DFT results

- GdCaNaF6 (space group P3): hybrid DFT (HSE06) calculated least direct gap 9.79 eV
- Ti4Ce3SrO12 (space group Pm): r2SCAN+U calculated least direct gap 0.20 eV